DFT results

We ran DFT (PBEsol) on a (10-10) film of NiCu2Al3 (about 7 Å thick ({211} on the underlying cubic axes), with Co for the outermost Al) and found that its average nearest-neighbor distance ⟨dNN⟩ is 2.414 Å, its thickness t measured between outermost atomic centres is 5.174 Å and its shortest interatomic distance between a substituted site and the remainder of the film is 2.369 Å.
We ran DFT (PBEsol) on WMo (010) in Pmm2, #25 (6.7-Å-thick slab) and found that its average nearest-neighbor distance ⟨dNN⟩ is 2.658 Å, its slab thickness between the outermost nuclei is 4.318 Å and its minimum interatomic distance is 2.649 Å.
When orthorhombic lithium selenoindate (010) (12.6-Å-thick slab) is calculated with DFT (r2SCAN), the average nearest-neighbor distance ⟨dNN⟩ is 2.533 Å, the slab thickness between the outermost nuclei is 11.10 Å and the minimum interatomic distance is 2.443 Å.
We ran DFT (PBEsol) on monoclinic InGaO3 (001) (5.9-Å-thick slab) and found that its average nearest-neighbor distance ⟨dNN⟩ is 1.889 Å, its slab thickness between the outermost nuclei is 4.902 Å and its minimum interatomic distance is 1.811 Å.
We ran DFT (PBE) on AlB2-type CaGa2 (11-20) in P6/mmm, #191 (8.6-Å-thick slab) and found that its average nearest-neighbor distance ⟨dNN⟩ is 2.796 Å, its slab thickness between the outermost nuclei is 6.857 Å and its minimum interatomic distance is 2.532 Å.
When a (100)-oriented surface of MoAs2 (molybdenum diarsenide) in C2/m, #12 (11.8-Å-thick slab) is calculated with DFT (r2SCAN), the average nearest-neighbor distance ⟨dNN⟩ is 2.556 Å, the slab thickness between the outermost nuclei is 10.17 Å and the minimum interatomic distance is 2.493 Å.
We ran DFT (PBE) on InAl3 (0001) in P63/mmc, #194 (12.8-Å-thick slab) and found that its average nearest-neighbor distance ⟨dNN⟩ is 2.870 Å, its slab thickness between the outermost nuclei is 10.86 Å and its minimum interatomic distance is 2.747 Å.
When LaScSi (100) in I4/mmm, #139 (4.3-Å-thick slab) is calculated with DFT (PBE), the average nearest-neighbor distance ⟨dNN⟩ is 2.803 Å, the slab thickness between the outermost nuclei is 3.008 Å and the minimum interatomic distance is 2.653 Å.
We ran DFT (PBEsol) on a thin (110)-oriented layer of PdNi (~9 Å slab cut parallel to {100} of the cubic parent structure, with Pt occupying the outermost Pd sites) and found that its average nearest-neighbor distance ⟨dNN⟩ is 2.558 Å, its thickness t measured between outermost atomic centres is 7.534 Å and its shortest interatomic distance between a substituted site and the remainder of the film is 2.557 Å.
When a (10-10)-oriented surface of RbC8 (rubidium graphite) in P6/mmm, #191 (17.1-Å-thick slab) is calculated with DFT-LDA, the average nearest-neighbor distance ⟨dNN⟩ is 1.589 Å, the slab thickness between the outermost nuclei is 17.79 Å and the minimum interatomic distance is 1.417 Å.
We ran DFT (PBE) on LiAgF2 (110) in Pmn21, #31 (8.5-Å-thick slab) and found that its average nearest-neighbor distance ⟨dNN⟩ is 1.928 Å, its slab thickness between the outermost nuclei is 7.235 Å and its minimum interatomic distance is 1.824 Å.
We ran DFT (PBE) on NiIn2 (101) in I4/mcm, #140 (10.5-Å-thick slab) and found that its average nearest-neighbor distance ⟨dNN⟩ is 2.644 Å, its slab thickness between the outermost nuclei is 9.133 Å and its minimum interatomic distance is 2.586 Å.
We ran PBE+D3(BJ) on a nanosheet of 6H-cadmium diiodide in P-3m1, #164 (3-layer) and found that its average nearest-neighbor distance ⟨dNN⟩ is 2.999 Å, its thickness t measured between outermost atomic centres is 17.20 Å and its mean layer spacing is 6.865 Å.
When SrMg (110) in Pm-3m, #221 (17.8-Å-thick slab) is calculated with DFT (PBE), the average nearest-neighbor distance ⟨dNN⟩ is 3.543 Å, the slab thickness between the outermost nuclei is 14.94 Å and the minimum interatomic distance is 3.474 Å.
When KNaAu2 (110) in P4/mmm, #123 (5.3-Å-thick slab) is calculated with DFT (PBE), the average nearest-neighbor distance ⟨dNN⟩ is 3.056 Å, the slab thickness between the outermost nuclei is 3.010 Å and the minimum interatomic distance is 2.938 Å.
When RuAl2 (110) in I4/mmm, #139 (17.7-Å-thick slab) is calculated with DFT (PBEsol), the average nearest-neighbor distance ⟨dNN⟩ is 2.551 Å, the slab thickness between the outermost nuclei is 15.55 Å and the minimum interatomic distance is 2.493 Å.
When a thin (110)-oriented layer of WGeSi (approximately 9 Å thick, with Ta on the outermost Ge sites) is calculated with DFT (PBE), the average nearest-neighbor distance ⟨dNN⟩ is 2.583 Å, the thickness t measured between outermost atomic centres is 7.561 Å and the shortest interatomic distance between a substituted site and the remainder of the film is 2.649 Å.
When W2MoN3 (11-20) in P-6m2, #187 (5.7-Å-thick slab) is calculated with DFT (PBEsol), the average nearest-neighbor distance ⟨dNN⟩ is 2.079 Å, the slab thickness between the outermost nuclei is 4.117 Å and the minimum interatomic distance is 2.041 Å.
When C54 titanium disilicide (001) (8.6-Å-thick slab) is calculated with DFT (PBE), the average nearest-neighbor distance ⟨dNN⟩ is 2.508 Å, the slab thickness between the outermost nuclei is 6.426 Å and the minimum interatomic distance is 2.479 Å.
We ran DFT (PBE) on BiSb3S2Te4 (010) in Cm, #8 (8.3-Å-thick slab) and found that its average nearest-neighbor distance ⟨dNN⟩ is 2.672 Å, its slab thickness between the outermost nuclei is 9.400 Å and its minimum interatomic distance is 2.430 Å.
We ran DFT (PBEsol) on B1 indium mononitride (001) (9.3-Å-thick slab) and found that its average nearest-neighbor distance ⟨dNN⟩ is 2.305 Å, its slab thickness between the outermost nuclei is 6.950 Å and its minimum interatomic distance is 2.302 Å.
When the (11-20) surface of GeSi4C in P3m1 (3.6 Å film) is calculated with DFT (PBEsol), the average nearest-neighbor distance ⟨dNN⟩ is 2.065 Å, the slab thickness between the outermost nuclei is 2.768 Å and the minimum interatomic distance is 1.788 Å.
When GaAlN2 (11-20) in R-3m, #166 (5.9-Å-thick slab) is calculated with DFT (PBEsol), the average nearest-neighbor distance ⟨dNN⟩ is 1.924 Å, the slab thickness between the outermost nuclei is 4.298 Å and the minimum interatomic distance is 1.900 Å.
We ran DFT (PBE) on the (001) surface of CoB in Pnma (7.8 Å film) and found that its average nearest-neighbor distance ⟨dNN⟩ is 1.909 Å, its slab thickness between the outermost nuclei is 6.590 Å and its minimum interatomic distance is 1.724 Å.